Crystal & Space group & System & Method & Remark & Substitution energy E$_{sub}$ [eV] \\
\hline
tin selenide & I4/m, #87 & Al substitutional on Sn, sublattice concentration 1/12 & HSE & doubtful: it includes the strain energy of another functional's geometry & -0.08 \\
Ti$_3$Cu$_4$ & I4/mmm, #139 & Sc substitutional on Ti (10-fold site), sublattice concentration 1/15 & r2SCAN+rVV10 & - & -0.14 \\
Ag$_2$ZnAsS$_4$ & I$\bar{4}$, #82 & Se substitutional on As, sublattice concentration 1/4 & LDA & doubtful: it includes the strain energy of another functional's geometry & 1.16 \\
tantalum tetratelluride & Cccm, #66 & Cr substitutional on Ta, sublattice concentration 1/8 & r²SCAN & doubtful: the cells may differ in a second way, such as a distortion that only some of them made, so their differences needn't come from the stated change & 0.69 \\
W2FeB2 & P4/mbm & Al substituting for B, 1 in 12 & HSE & doubtful: it includes the strain energy of another functional's geometry & 3.05 \\
Mo$_3$S$_5$Se & P3m1, #156 & Bi substitutional on Mo (site 2 of 3), sublattice concentration 1/12 & LDA & doubtful: it includes the strain energy of another functional's geometry & 6.89 \\
wurtz-stannite Cu$_2$CdSiS$_4$ & - & Br substitutional on S (site 2 of 3), sublattice concentration 1/16 & HSE & - & 1.95 \\
Ti$_4$AuZnC$_2$ & P$\bar{6}$m2, #187 & B substitutional on C, sublattice concentration 1/8 & r²SCAN & - & 1.49 \\
Fe$_3$Ga & Pm$\bar{3}$n, #223 & Cr substitutional on Fe, sublattice concentration 1/24 & r2SCAN+rVV10 & doubtful & 0.42 \\
SrCaS2O8 & P-3m1 & F substituting for O (1-fold site), 1 in 24 & r²SCAN & - & 1.40 \\
K$_2$B$_2$S$_7$ & P$\bar{1}$, #2 & Sr substitutional on K, sublattice concentration 1/8 & PET-OMat-S (machine-learned potential) & - & -0.91 \\
Ta3AlC2 & P63/mmc & Pt substituting for Al, 1 in 8 & BEEF-vdW & doubtful: it includes the strain energy of another functional's geometry & 0.40 \\
AuAg$_8$In$_3$ & P3m1, #156 & Li substitutional on Ag (site 7 of 8), sublattice concentration 1/32 & r²SCAN & - & -0.56 \\
SrN$_6$ & Fddd, #70 & O substitutional on N (3-fold site), sublattice concentration 1/36 & GGA-PBEsol & - & -0.48 \\
YSc2 & P-3m1 & Hf substituting for Y, 1 in 9 & PET-MAD-S 1.6 (machine-learned potential) & - & 0.22 \\
La$_2$Pt$_2$Ge$_3$ & P2$_1$/m, #11 & K substitutional on La (9-fold site), sublattice concentration 1/8 & r2SCAN+SOC & doubtful: it includes the strain energy of another functional's geometry & 2.51 \\
Sc$_5$Sn$_3$ & P6$_3$/mcm, #193 & Ga substitutional on Sn, sublattice concentration 1/12 & GGA-PBEsol & - & 0.51 \\
LiZnBO$_3$ & P$\bar{1}$, #2 & Ge substitutional on B (site 2 of 2), sublattice concentration 1/8 & r2SCAN+D3(BJ)-ATM & - & 4.36 \\
InB$_4$P$_5$ & Imm2, #44 & Cd substitutional on In, sublattice concentration 1/5 & PET-OMAD-S (machine-learned potential) & - & -0.17 \\
Ru$_9$Zn$_7$Sb$_8$ & Fm$\bar{3}$m, #225 & Sn substitutional on Sb (4-fold site), sublattice concentration 1/8 & GGA-PBEsol & - & 0.45 \\
SrPd2Bi2 & P-1 & Sb substituting for Bi (5-fold site), 1 in 12 & GGA-PBEsol & - & -0.57 \\
4H-silicon carbide & - & B substitutional on C (site 2 of 2), sublattice concentration 1/16 & PET-MAD-S 1.6+D3(BJ) (machine-learned potential) & - & 2.11 \\
SrRu$_2$Ge$_2$ & I4/mmm, #139 & As substitutional on Ge, sublattice concentration 1/10 & r2SCAN+rVV10 & doubtful: it includes the strain energy of another functional's geometry & -0.62 \\
CsAgTeS$_3$ & P2$_1$/c, #14 & Se substitutional on S (site 3 of 3), sublattice concentration 1/12 & HSE & doubtful: it includes the strain energy of another functional's geometry & -0.03 \\